Within PBEsol ΔSCF on r2SCAN+rVV10 geometries, a Cl atom (in CH3Cl2Si; bonded to Si, and to Si of the surface) of reacted SiMeCl3 (split into CH3Cl2Si (on Co and Si) and Cl (on Co and Si)) on bare CoSi2(111), ending in a Si-Co-Si trilayer (coverage 0.91 per nm²) (remark: its lab check passed, but had no case like this; other products may be lower) is found to have a Cl 2p3/2 binding energy (referenced to the Fermi level, calibrated to one measured line) of 199.04 eV.
Within DFT-PBEsol, Sn_2/TiN(111)-Ti (clean surface, Ti-terminated) (lowest total energy among the structures sampled, no cluster-surface reaction) (remark: the same calculation in r2SCAN+rVV10 missed its lab check; the program warned about an electronic state; the slab's magnetism may be an artefact) is found to have an energy gain per atom on clustering of isolated adatoms (positive if clustering is favourable) of 0.18 eV, a detachment energy of one atom to an isolated adatom of 0.35 eV and an E_b = (E_slab + n E_atom − E_cluster/slab)/n of 4.80 eV.
the reaction TiCpCl* → TiCl* + (Cp)* on Si-terminated C54-TiSi2(111) was studied in harmonic transition-state theory on optB88-vdW//rev-vdW-DF2 (remark: the same calculation in rev-vdW-DF2 missed its lab check on barriers; the surface itself rearranges; the saddle is mainly another motion than the bond's breaking), where its log10 of the reverse rate constant in s⁻¹ at 300 °C, per site at unit coverages equals 7.2.
Within r2SCAN ΔSCF, an In atom (neighbours O at 2.12, 2.18, 2.24, 2.26 and 2.30 Å; H at 1.85 Å; nearest metal In at 3.09 Å; 1.85 Å from the defect) at an O vacancy holding one H (charge +1; as H on metal; the missing O was bonded to 3 In; nearest metals In at 2.1 Å, In at 2.3 Å, In at 2.6 Å, In at 2.9 Å and In at 3.3 Å) in amorphous multicomponent oxide with In, Ga and Zn cations in a mole ratio of 5:1:6 (remark: not checked against measurements; a learned potential made the glass; without the cell's charged background, about 0.2 eV higher per unit of positive charge) is found to have an indium 3d core-level binding energy minus its mean value in the film without defects of 0.14 eV.
Within transition-state theory on r2SCAN+rVV10, the reaction SiH3(NiPr2) → SiH2(NiPr2)* + H* (SiH3(NiPr2) = (diisopropylamino)silane) on clean Mo(110) surface (1.12 nm² surface unit cell, gas-phase pressure of 10 Pa) (remark: this method missed its lab check on sticking probabilities; an upper limit; no saddle was found) is found to have a log10 of the reaction probability at 250 °C of 0.0.
An F atom (bonded to Si of the surface; accepting an H bond from F) of reacted XeF2 (split into Xe (with no bond to the surface), HF (with H from the slab, with no bond to the surface) and F (on Si)) on hydrogen-terminated 4H-SiC(0001) with a single Si–H bond on every outermost Si atom (adsorption density 1.02 nm⁻²) was studied in r2SCAN on r2SCAN+rVV10 geometries (remark: other products may be lower), where its ground-state Bader charge of F equals -0.87 e, its final-state Bader charge of F, including the core-hole charge equals -0.06 e and its Bader electrons gained by the adsorbate upon core-hole creation (overestimates the charge transfer) equals 0.16.
gaseous Rh(NH2)2 (name: diamidorhodium) was studied in ωB97X-D3(BJ), where its Rh–N distance (center to ligand) equals 1.870 Å and its N–Rh–N angle equals 144 °.
Within rev-vdW-DF2, an ordered monolayer of the thiol C10H5F17S (R-SH → RS* + ½ H2, R = 1H,1H,2H,2H-perfluorodecyl) on bare Ta(110) surface (Γ = 2.61 molecules nm⁻², 1/cell) (remark: not checked against measurements) is found to have a reaction energy per molecule relative to the uncoated surface and gas-phase molecules (negative = favorable) of -3.45 eV, a grafting energy per unit area from the vapour onto the ungrafted surface (negative = favourable) of -9.0 eV/nm² and a substrate workfunction (WF) before SAM deposition of 5.06 eV.
Within r2SCAN with HSE06 band edges, Cu_i in ferroelectric orthorhombic zirconium dioxide (chemical potentials referenced to the elemental phases) (remark: a lower state may be missing; not checked against measurements) is found to have a ΔH_f (E_F = E_VBM + E_g/2) of 3.03 eV and a q minimizing the formation energy E_f(q) at E_F = E_g/2 above the VBM of 1 e.
the reaction MoO(NH3)Cl2* → MoO(NH2)Cl2* + H* on Mo/N-terminated β-Mo2N(001) was studied in harmonic transition-state theory on RPBE//rev-vdW-DF2, where its log10 of the forward rate constant in s⁻¹ at 200 °C equals 3.0, its log10 of the forward rate constant in s⁻¹ at 300 °C equals 4.5, its log10 of the forward rate constant in s⁻¹ at 400 °C equals 5.6 and its log10 of the reverse rate constant in s⁻¹ at 300 °C, per site at unit coverages equals -2.3.
Within HSE06 + one-dimensional multiphonon theory, Va_In in indium(III) phosphide (total spin moment of 1 μB in the -2 charge state and 0 μB in the -3 charge state) (remark: the carrier changes its orbital on the way; such values missed their lab check badly, and real capture can be far faster) is found to have a σ_n (direct multiphonon, 300 K, q = -2) of 1.2e-17 cm², a σ_n (direct multiphonon, 150 K, q = -2) of 6.5e-18 cm², a σ_n (direct multiphonon, 450 K, q = -2) of 1.4e-17 cm², a C_n (300 K, direct multiphonon capture, defect charge q = -2 before capture) of 4.9e-10 cm³/s and an E_σ for electron capture near 300 K, initial charge state q = -2 of 0.02 eV.
Within r2SCAN with semicore states, an O atom (bonded to 2 In and 2 Zn at 1.99 to 2.25 Å) in amorphous InGaZnO4 of low density (5.24 g/cm³) (defect-free, quenched sample 5) (remark: such values missed their lab check; a learned potential made the glass) is found to have a C_Q(¹⁷O) of -1.90 MHz.
The reaction H(g) → H(surface) on H/diamond(100), coverage 19.8 H nm⁻², adsorbed on the clean 2×1 reconstruction with symmetric dimers (A = 1.01 nm² per surface cell) was studied in r2SCAN+rVV10 (remark: this method missed its lab check on metals; a rebuilt layer, which a real surface needn't reach; r2SCAN+rVV10's magnetism here may be an artefact), where its average reaction energy from zero to this coverage equals -3.92 eV.
Within LC-ωPBE-D3(BJ)/SMD//B3LYP-D4 with no outer waters and a literature proton hydration energy, the aqueous half-reaction [Cu(C3H5NO2S)(H2O)3] + e⁻ ⇌ [Cu(C3H5NO2S)(H2O)]⁻ + 2 H2O (ligand, in any protonation state: L-cysteinate) (remark: the same calculation in ωB97M-V/SMD missed its lab check; the method's mean absolute error on like measurements is 0.44 V) is found to have an E°_red (vs. SHE) of 0.07 V.
Within optB88-vdW//rev-vdW-DF2, the reaction H2* + F* → HF* + H* on Ir(211) (remark: the same calculation in rev-vdW-DF2 missed its lab check; the program warned about an electronic state; the path may rise further; only an estimate, as no saddle converged) is found to have a barrier height from the separately adsorbed reactants of 0.11 eV.
Within r2SCAN on HSE06 geometries, a vacancy of B in BN (F-43m) (charge 0, spin 3/2, about Td symmetry, nucleus: B with 4 N at 1.52 to 1.58 Å, 1.52 Å from the atom with the most spin, mean of 12 alike) (remark: in a test radical the isotropic part was over 25% off the all-electron value) is found to have an isotropic ¹¹B hyperfine coupling constant of -6.67 MHz and an axial part b of the boron-11 hyperfine tensor (where A∥ = a + 2b) of 0.96 MHz.
rutile TiO2 with 1 Ti replaced by Sn in a supercell of 8 formula units ((001) thin film at an equibiaxial strain of -2%, C2/m phase, axes of the rutile prototype with a ≤ b) was studied in DFT-PBEsol (remark: not checked against measurements; functionals give different space groups), where its unit-cell edge length a equals 4.530 Å, its unit cell parameter b equals 4.530 Å, its unit-cell edge length c equals 3.015 Å, its cell volume per formula unit equals 30.94 Å^3 and its maximum lattice angle deviation from 90° equals 0.3 °.
Within ωB97M-V//r2SCAN+rVV10, the reaction OH* + imidazole → N2C3H3* + H2O on methylated a-SiO2 slab modeling SiOCH, bearing 2.8 Si-CH3 groups and 1.4 OH groups per nm² (slab cell with a surface area of 1.45 nm²) (remark: r2SCAN+rVV10 missed its lab check on barriers; one patch of a glass that a learned potential made; the slab may have a lower form) is found to have a surface reaction barrier starting from the adsorbed state of 2.44 eV and a transition-state energy relative to the separated reactants of 1.38 eV.
the SiH2Cl2 + HI → SiHCl2I + H2 TS (protolysis, gas phase) (via the spin-singlet route) was studied in ωB97X-D3(BJ), where its imaginary frequency ν‡ (absolute value) equals 792 cm⁻¹, its r_Si–H (extra reactant–reactant bond) equals 1.78 Å, its Mayer bond order for the additional inter-reactant Si-H bond equals 0.24 and its overall charge on the first reactant's atoms by Hirshfeld (stockholder) partitioning equals 0.16 e.
Within r2SCAN-D4//ωB97X-D3(BJ), the H-loss channel forming Al(OH)2⁻ in DEA to gaseous AlH(OH)2 (remark: not checked against measurements) is found to have a thermodynamic energy threshold E_thr at 0 K of 2.24 eV.
Within r2SCAN+rVV10//rev-vdW-DF2, the reaction CH3O* → CH3* + O* on Si/Ti-terminated Ti5Si3(0001) (remark: the same calculation in rev-vdW-DF2 missed its lab check; run without spin, with rev-vdW-DF2's change with spin added; the program warned about an electronic state) is found to have a forward activation barrier from the adsorbed reactant of 0.99 eV.
Within ωB97M-V/C-PCM//B3LYP-D4, acid-mediated (H3O⁺) hydrolytic scission of the Si–O bond in aqueous Si(OH)3-OTi(OH)3 (a molecular model of titanium silicate) (3 additional explicit water molecules, 1 M etchant, associative mechanism) (remark: this method missed its lab check; in ωB97M-V/SMD it lies below a neighboring minimum, so is no barrier from that side; includes the metal's uptake of water; the metal may hold too few waters; forms with a further bridge, which can be much lower, were left out) is found to have a ΔG of TS2 vs. separated reactants (H transfer, 25 °C) of 54.2 kJ mol⁻¹.
Within ωB97M-V//ωB97X-D3(BJ), dissociative ionization of gaseous InCl3(AsH3) into InCl2(AsH3) + Cl⁺ + 2 e⁻ by electron impact (remark: not checked against measurements) is found to have a thermodynamic energy threshold E_thr at 0 K of 16.90 eV.
O_i in hafnium mononitride (#225) (most stable position, O coordination: 4 Hf + 4 N, O precursor: H2O, by-product: H2) was studied in r2SCAN+rVV10 on rescaled r2SCAN geometries (remark: not checked against measurements), where its heat of solution without zero-point correction equals 1.62 eV and its dissolution energy with r2SCAN zero-point correction equals 1.44 eV.